We ran PBEsol on a neutral missing As atom (v_As) (site 4 of 4) in monoclinic Ga2AlAs2Sb (No. 6) (24-atom cell) (remark: doubtful) and found that its net spin moment of the cell is 0.008 μB and its largest spin moment on one atom is 0.000 μB.
We ran HSE06 on a neutral missing Se atom (v_Se) (next to 3 Cr) in monoclinic NbCr2Se6 (No. 12) (27-atom cell) and found that its net spin moment of the cell is 17.04 μB and its largest spin moment on one atom is 3.088 μB.
We ran r²SCAN+D3(BJ) on Sn substituting for P (4-fold site) in LiP (P21/c) (1 in 32) and found that its net spin moment of the cell is 1 μB and its largest spin moment on one atom is 0.163 μB.
When Rh substituting for Pb in tetragonal PbTiO3 (P4mm) (1 in 8) is calculated with MVS, the net spin moment of the cell is 1.018 μB and the largest spin moment on one atom is 0.748 μB.
We ran r2SCAN on a neutral As vacancy (next to 3 Al and 1 In) in InGaAlAs3 (P3m1) (24-atom cell) (remark: doubtful: the moment doesn't fit the electron count, so bands are partly filled on this k-mesh) and found that its net spin moment of the cell is 0.789 μB and its largest spin moment on one atom is 0.049 μB.
When Y substituting for Mg (Y_Mg) in orthorhombic Mg2PN3 (No. 36) (1 in 16) is calculated with r2SCAN, the net spin moment of the cell is 1 μB.
When vanadium substituting for Ti (site 1 of 2) in trigonal TiSi3C4 (No. 156) (25% V) is calculated with LAK, the net spin moment of the cell is 1 μB and the largest spin moment on one atom is 0.799 μB.
When a neutral Rb interstitial in Cs2RbAlCl6 (Fm-3m) (30-atom cell) is calculated with LDA, the net spin moment of the cell is 0.981 μB and the largest spin moment on one atom is 0.687 μB.
When a neutral H interstitial in Li2PtF6 (P42/mnm) (36-atom cell) is calculated with r²SCAN+rVV10, the net spin moment of the cell is 1 μB and the largest spin moment on one atom is 0.311 μB.
When Mg substituting for Bi (Mg_Bi) in monoclinic Bi2Se3O10 (No. 15) (1 in 4) is calculated with r²SCAN+rVV10, the net spin moment of the cell is 1 μB and the largest spin moment on one atom is 0.179 μB.
When Se substituting for As (Se_As) in monoclinic Sr3As2 (tristrontium diarsenide) (No. 12) (1 in 14) is calculated with r²SCAN+rVV10 (remark: doubtful), the net spin moment of the cell is 0.250 μB and the largest spin moment on one atom is 0.006 μB.
When K substituting for Sr (9-fold site) in Ruddlesden–Popper Sr3V2O7 (I4/mmm) (1 in 12) is calculated with HSE06, the net spin moment of the cell is 7 μB and the largest spin moment on one atom is 0.981 μB.
When S substituting for O (site 2 of 2) in Ta2VO6 (P42/mnm) (1 in 24) is calculated with OFR2 (remark: not the ground state), the net spin moment of the cell is 12 μB and the largest spin moment on one atom is 2.454 μB.
When Pd substituting for Cu (Pd_Cu) in chalcopyrite-type CuPN2 (1 in 16) is calculated with PBEsol, the net spin moment of the cell is 1 μB and the largest spin moment on one atom is 0.476 μB.
When a neutral Hf vacancy in HfZrO4 (I41md) (48-atom cell) is calculated with r2SCAN, the net spin moment of the cell is 4 μB and the largest spin moment on one atom is 0.786 μB.
When C substituting for N (site 2 of 5) in GaAl5N5P (Cm) (1 in 15) is calculated with r²SCAN+D4 (remark: doubtful), the net spin moment of the cell is 0.333 μB and the largest spin moment on one atom is 0.050 μB.
We ran SCAN+rVV10 on Bi substituting for Ca (Bi_Ca) in trigonal SrCa2As2 (No. 164) (1 in 12) (remark: doubtful: the moment doesn't fit the electron count, so bands are partly filled on this k-mesh) and found that its net spin moment of the cell is 0.779 μB and its largest spin moment on one atom is 0.109 μB.
When a neutral missing Sn atom (v_Sn) (site 1 of 3) in monoclinic ordered Sn0.3Ge0.1Si0.6 (No. 8) (30-atom cell) is calculated with r2SCAN (remark: doubtful: the moment doesn't fit the electron count, so bands are partly filled on this k-mesh), the net spin moment of the cell is 1.407 μB and the largest spin moment on one atom is 0.224 μB.
When Au substituting for Ge in GeI2 (P63mc) (1 in 8) is calculated with MGGAC, the net spin moment of the cell is 1.018 μB and the largest spin moment on one atom is 0.330 μB.
We ran r2SCAN on a neutral missing La atom (v_La) (site 3 of 4) in monoclinic La4YLuO9 (No. 8) (30-atom cell) and found that its net spin moment of the cell is 3 μB and its largest spin moment on one atom is 0.627 μB.
We ran r2SCAN on S substituting for As (S_As) in hexagonal K4Na2AsBi (No. 187) (1 in 4) (remark: doubtful) and found that its net spin moment of the cell is 0.500 μB and its largest spin moment on one atom is 0.012 μB.
When a neutral Y antisite on the Tl site (Y_Tl) (site 1 of 2) in monoclinic AcYTl2Se4 (No. 10) (32-atom cell) is calculated with r2SCAN (remark: doubtful), the net spin moment of the cell is 0.432 μB and the largest spin moment on one atom is 0.053 μB.
We ran r²SCAN+D4 on a neutral In antisite on the As site (In_As) (site 2 of 4) in trigonal In5AlAs4Sb2 (No. 156) (36-atom cell) (remark: doubtful: the moment doesn't fit the electron count, so bands are partly filled on this k-mesh) and found that its net spin moment of the cell is 1.556 μB and its largest spin moment on one atom is 0.193 μB.
We ran PBEsol on a neutral missing Sc atom (v_Sc) (site 3 of 3) in tetragonal YSc6InN8 (No. 123) (32-atom cell) (remark: doubtful) and found that its net spin moment of the cell is 0.190 μB and its largest spin moment on one atom is 0.032 μB.
We ran PBEsol on a neutral Hf interstitial in RaHfS3 (Pm) (30-atom cell) (remark: doubtful: the moment doesn't fit the electron count, so bands are partly filled on this k-mesh) and found that its net spin moment of the cell is 1.111 μB and its largest spin moment on one atom is 0.425 μB.
We ran HSE06 on Ga substituting for Cr in rock-salt CrN (Fm-3m) (1 in 16) (remark: not the ground state; doubtful) and found that its net spin moment of the cell is 45 μB.
We ran r²SCAN+D3(BJ) on Mg substituting for Zr (Mg_Zr) in baddeleyite (zirconium oxide) (1 in 8) and found that its net spin moment of the cell is 2 μB and its largest spin moment on one atom is 0.650 μB.
We ran r²SCAN50 on a neutral Ag antisite on the As site (Ag_As) (site 2 of 2) in tetragonal Ba8AgAs5 (No. 82) (28-atom cell) and found that its net spin moment of the cell is 2 μB and its largest spin moment on one atom is 0.049 μB.
When Fe substituting for Ir (Fe_Ir) in rhombohedral Ca4IrO6 (No. 167) (1 in 4) is calculated with LDA, the net spin moment of the cell is 5 μB and the largest spin moment on one atom is 1.762 μB.
When Ga substituting for Si (Ga_Si) in rhombohedral MgLa2SiO6 (No. 148) (1 in 4) is calculated with PBEsol+D3(BJ) (remark: doubtful: the moment doesn't fit the electron count, so bands are partly filled on this k-mesh), the net spin moment of the cell is 0.644 μB and the largest spin moment on one atom is 0.028 μB.
We ran r²SCAN+D3(BJ) on a neutral Hg vacancy in CsRbHgSn (Amm2) (32-atom cell) (remark: doubtful) and found that its net spin moment of the cell is 0.443 μB and its largest spin moment on one atom is 0.060 μB.
We ran PBEsol+SOC on Fe substituting for Ni (Fe_Ni) in tetragonal NiAgAl2 (No. 123) (1 in 8) (remark: doubtful) and found that its net spin moment of the cell is 1.139 μB.